At the RPBE//rev-vdW-DF2 level, PhEt adsorbed on Mo(110) (PhEt: ethylbenzene) (remark: the same calculation in rev-vdW-DF2 missed its lab check on binding energies) shows an adsorption free energy in the harmonic approximation at 200 °C and 10 Pa of 0.50 eV, an adsorption free energy in the harmonic approximation at 300 °C and 10 Pa of 0.79 eV and an adsorption free energy in the harmonic approximation at 400 °C and 10 Pa of 1.07 eV.